Computed values

At the r2SCAN level, KAl2O2(PO4) (space group C2/c) shows a mean K Bader volume of 18.4 Å³, a mean Al Bader volume of 3.4 Å³, a mean P Bader volume of 2.7 Å³ and a mean O Bader volume of 16.1 Å³.
At the r2SCAN level, YMoB4 (space group Pbam) shows a mean Y Bader volume of 12.9 Å³, a mean Mo Bader volume of 13.3 Å³ and a mean B Bader volume of 9.3 Å³.
At the r2SCAN level, intermetallic NdAu2Al2 (space group P4/nmm, tetragonal) shows a mean Nd Bader volume of 20.5 Å³, a mean Au Bader volume of 31.5 Å³ and a mean Al Bader volume of 8.7 Å³.
According to r2SCAN, Li3Ta7O19 (space group P63/m) has a mean Li Bader volume of 4.0 Å³, a mean Ta Bader volume of 8.8 Å³ and a mean O Bader volume of 13.8 Å³.
At the r2SCAN+U level, KCr(CO3)(PO4) (space group P21, monoclinic) shows a mean K Bader volume of 21.3 Å³, a mean Cr Bader volume of 6.9 Å³, a mean C Bader volume of 3.2 Å³, a mean P Bader volume of 2.7 Å³ and a mean O Bader volume of 15.4 Å³.
According to r2SCAN, thorium protactinium oxide (ThPa2O7) (space group R-3m, rhombohedral) has a mean Th Bader volume of 16.8 Å³, a mean Pa Bader volume of 15.3 Å³ and a mean O Bader volume of 13.1 Å³.
At the r2SCAN level, lanthanum platinum oxide (LaPtO3) (space group C2/m, monoclinic) shows a mean La Bader volume of 17.9 Å³, a mean Pt Bader volume of 15.6 Å³ and a mean O Bader volume of 11.5 Å³.
At the r2SCAN level, SrCuP2O7 (space group P21/c, monoclinic) shows a mean Sr Bader volume of 16.7 Å³, a mean Cu Bader volume of 10.2 Å³, a mean P Bader volume of 2.8 Å³ and a mean O Bader volume of 14.9 Å³.
According to r2SCAN, intermetallic Y5RuCu4 (space group P4/mmm, tetragonal) has a mean Y Bader volume of 16.2 Å³, a mean Ru Bader volume of 26.7 Å³ and a mean Cu Bader volume of 24.4 Å³.
At the r2SCAN level, FePa2S6 (space group P21/c) shows a mean Fe Bader volume of 9.9 Å³, a mean Pa Bader volume of 18.1 Å³ and a mean S Bader volume of 22.8 Å³.
According to r2SCAN, zirconium sulfide (Zr13S24) (space group P-1, triclinic) has a mean Zr Bader volume of 12.7 Å³ and a mean S Bader volume of 28.6 Å³.
According to r2SCAN, intermetallic Y2Ni3Al9 (space group Cmcm, orthorhombic) has a mean Y Bader volume of 15.5 Å³, a mean Ni Bader volume of 25.2 Å³ and a mean Al Bader volume of 12.6 Å³.
According to r2SCAN, Y3Mg3N (space group Fd-3m) has a mean Y Bader volume of 19.8 Å³, a mean Mg Bader volume of 19.8 Å³ and a mean N Bader volume of 18.1 Å³.
At the r2SCAN+rVV10 level, intermetallic SrCaMgBi2 (space group Cmc21, orthorhombic) shows a mean Sr Bader volume of 22.6 Å³, a mean Ca Bader volume of 15.5 Å³, a mean Mg Bader volume of 8.4 Å³ and a mean Bi Bader volume of 58.2 Å³.
According to r2SCAN, Ti6AsN4 (space group Cmcm, orthorhombic) has a mean Ti Bader volume of 9.1 Å³, a mean As Bader volume of 22.1 Å³ and a mean N Bader volume of 11.7 Å³.
At the r2SCAN+rVV10 level, strontium rhodium boride (SrRhB) (space group P4/nmm, tetragonal) shows a mean Sr Bader volume of 29.1 Å³, a mean Rh Bader volume of 17.5 Å³ and a mean B Bader volume of 17.6 Å³.